Compound & Symmetry & Case & Method & Remark & Electron effective mass [m_e] \\
\hline
HfZrO₄ & R3̄m, no. 166 & - & DFT-r2SCAN & - & 0.93 \\
InSb₃S₆ & R3m, no. 160 & strained +4.5% in shear between [112̄0] and [11̄00] & PBE+D3(BJ) & - & 0.24 \\
CaNb₂O₆ & Pbcn, no. 60 & biaxial ε∥ = +0.75%, (001) plane & DFT (LDA) & doubtful & 4.00 \\
Sc₂InAlO₆ & R3, no. 146 & biaxial ε∥ = +1%, (0001) plane & DFT-PBEsol & - & 0.49 \\
alpha-Rh₂O₃ & - & biaxial ε∥ = -1.5%, (101̄0) plane & DFT-PBE & - & 2.30 \\
WS₂ & - & nanosheet & DFT-PBE & doubtful & 0.31 \\
Ga₂AlSbAs₂ & Cm, no. 8 & ε_biax = +2% in the (001) plane, all other strains zero & SCAN & - & 0.04 \\
In₄AlP₅ & R3m, no. 160 & - & DFT-PBEsol & - & 0.08 \\
Pb2SSe & - & sheet, +0.5% biaxial strain in its plane & DFT-PBEsol & doubtful & 0.14 \\
Ba2SrTi3O9 & P4/mmm & -3% uniaxial strain along [100] & DFT-r2SCAN & - & 0.64 \\
WMo3S8 & P-6m2 & on the lattice of WMo3Se8 & rev-vdW-DF2 & - & 0.60 \\
GeSn₃O₄ & Cm, no. 8 & - & DFT-PBE & - & 0.33 \\
SnO₂ & - & nanosheet, +2% in-plane uniaxial strain perpendicular to the shortest lattice vector & vdW-DF2 & - & 0.35 \\
Mg₄CdZnO₆ & P2/m, no. 10 & - & DFT-PBEsol & - & 0.30 \\
monoclinic NaOH & P21/m & +1.5% biaxial strain in the (010) plane & DFT-PBE & - & 0.48 \\
InGa₂Al₂N₅ & R3m, no. 160 & biaxial ε∥ = -2.4%, (112̄0) plane & DFT-r2SCAN & - & 0.23 \\
Tl₂ZnZrS₄ & C2/m, no. 12 & - & DFT-PBE & doubtful & 0.71 \\
B5NP4 & Cm & -3% uniaxial strain along [010] & GFN1-xTB (tight binding) & - & 0.62 \\
BN & F-43m & - & PBE+SOC & - & 0.39 \\
InGa₃O₆ & R3, no. 146 & ε_biax = +3% in the (0001) plane, all other strains zero & WC & - & 0.18 \\
MgCd₂HgTe₄ & Cm, no. 8 & - & WC & - & 0.07 \\
K₂BrI & P4/mmm, no. 123 & - & RPBE & - & 0.36 \\
Rb3Na2Br5 & I4/mmm & +4.5% biaxial strain in the (001) plane, other dimensions held & RPBE & - & 0.43 \\
YAlGa₂N₄ & I4̄, no. 82 & ε_[001] = -1.6%, uniaxial & optB88-vdW & - & 0.25 \\